- Ga3AlN3P in R3m, #160, -1% biaxial strain in the (0001) plane: DFT (r2SCAN) lattice parameter along the a axis 6.598 Å, unit-cell edge length c 8.268 Å, D_calc 4.940 g cm⁻³, mean nearest-neighbour distance 1.986 Å, minimum first-shell coordination distance d_min of Ga 2.008 Å, d_max from Ga to its first coordination shell 2.194 Å
- Ag2ZnGeTe4 in I-4, #82: DFT (r2SCAN) lattice parameter along the a axis 6.355 Å, unit-cell edge length c 12.10 Å, D_calc 5.874 g cm⁻³, mean nearest-neighbour distance 2.667 Å, minimum first-shell coordination distance d_min of Zn 2.645 Å, d_max from Zn to its first coordination shell 2.645 Å
- ordered Sc0.25In0.5Al0.25N in R-3m, #166: DFT (r2SCAN) lattice parameter along the a axis 3.174 Å, unit-cell edge length c 31.04 Å, D_calc 6.580 g cm⁻³, mean nearest-neighbour distance 2.211 Å
- BaVNiP2 in I-4m2, #119: DFT (r2SCAN) lattice parameter along the a axis 3.904 Å, unit-cell edge length c 12.78 Å, D_calc 5.266 g cm⁻³, mean nearest-neighbour distance 2.527 Å
- ordered Ba2PI0.5Br0.5 in P2/m, #10: DFT (r2SCAN) lattice parameter along the a axis 8.195 Å, b 4.732 Å, unit-cell edge length c 8.565 Å, D_calc 4.316 g cm⁻³, mean nearest-neighbour distance 3.299 Å, lattice parameter β (conventional cell) 108.6 degrees
- SrLaO4 in Cm, #8: DFT (PBEsol) lattice parameter along the a axis 6.951 Å, b 4.051 Å, unit-cell edge length c 6.756 Å, D_calc 5.105 g cm⁻³, mean nearest-neighbour distance 2.005 Å, lattice parameter β (conventional cell) 96.60 degrees
- GaAl3N2P2 in P3m1: DFT (r2SCAN) lattice parameter along the a axis 3.503 Å, unit-cell edge length c 11.54 Å, D_calc 3.259 g cm⁻³, mean nearest-neighbour distance 2.063 Å, minimum first-shell coordination distance d_min of Ga 1.937 Å, d_max from Ga to its first coordination shell 2.092 Å
- zinc sulphide in P3m1, #156: hybrid DFT (HSE06) lattice parameter along the a axis 3.835 Å, unit-cell edge length c 25.08 Å, D_calc 4.051 g cm⁻³, mean nearest-neighbour distance 2.349 Å, minimum first-shell coordination distance d_min of S 2.348 Å, d_max from S to its first coordination shell 2.353 Å; vs observed: ZnS (phase not stated): density = 4.09 g/cm³ (Irtran 2)
- Li3PTeSe3 in Cm, #8: DFT (r2SCAN) lattice parameter along the a axis 8.620 Å, b 8.602 Å, unit-cell edge length c 6.732 Å, D_calc 3.517 g cm⁻³, mean nearest-neighbour distance 2.372 Å, lattice parameter β (conventional cell) 128.0 degrees
- Lu2In2GaN5 in R-3m, #166: DFT (r2SCAN) lattice parameter along the a axis 3.290 Å, unit-cell edge length c 39.25 Å, D_calc 9.739 g cm⁻³, mean nearest-neighbour distance 2.296 Å
- YAlO3 in R-3c: hybrid DFT (HSE06) lattice parameter along the a axis 5.253 Å, unit-cell edge length c 12.62 Å, D_calc 5.415 g cm⁻³, mean nearest-neighbour distance 1.956 Å, minimum first-shell coordination distance d_min of Al 1.887 Å, d_max from Al to its first coordination shell 1.887 Å; vs observed: YAlO3 (orthorhombic, Pnma): density = 5.35 g/cm³ (single crystal, undoped)
- RhPt5 in C2/m, #12, +3.6% uniaxial strain along [100]: DFT (r2SCAN) lattice parameter along the a axis 12.51 Å, b 2.736 Å, unit-cell edge length c 5.484 Å, D_calc 19.67 g cm⁻³, mean nearest-neighbour distance 2.723 Å, minimum first-shell coordination distance d_min of Pt 2.717 Å
- ordered Sr0.5Ca0.5S in P4/mmm, #123: DFT (r2SCAN) lattice parameter along the a axis 4.165 Å, unit-cell edge length c 5.888 Å, D_calc 3.118 g cm⁻³, mean nearest-neighbour distance 2.944 Å, minimum first-shell coordination distance d_min of Sr 2.944 Å, d_max from Sr to its first coordination shell 2.945 Å
- Pd3In in P6_3/mmc, #194: DFT (r2SCAN) lattice parameter along the a axis 5.691 Å, unit-cell edge length c 4.566 Å, D_calc 11.26 g cm⁻³, mean nearest-neighbour distance 2.810 Å
- HfCo2Ga in Fm-3m, #225, -1% uniaxial strain along [111]: DFT (r2SCAN) lattice parameter along the a axis 5.978 Å, D_calc 11.38 g cm⁻³, mean nearest-neighbour distance 2.563 Å, minimum first-shell coordination distance d_min of Co 2.560 Å, d_max from Co to its first coordination shell 2.598 Å, average Poisson strain 0.262 %; vs observed: unstrained HfCo2Ga (Fm-3m): a = 6.032 Å (298 K)
- FrMnCl3 in P63/mmc: hybrid DFT (HSE06) (remark: not the ground state) lattice parameter along the a axis 7.531 Å, unit-cell edge length c 6.334 Å, D_calc 4.103 g cm⁻³, mean nearest-neighbour distance 2.792 Å, average distance d_avg from Cl to the 2 nearest atoms 2.548 Å